Crystal; Symmetry; Case; Method; Remark; log10 D*(Cu) at 600 K (value or upper limit, perfect crystal, universal-potential MD) [cm²/s]; Base-10 logarithm of the copper ionic conductivity (or its upper limit) in the pristine crystal at 600 K from molecular dynamics with a universal interatomic potential [S/cm]
CuSrPS4; Ama2; element: Cu, temperature: 600, vacancies: 0; PET-MAD, by classical dynamics; an upper limit; -7.73; -3.45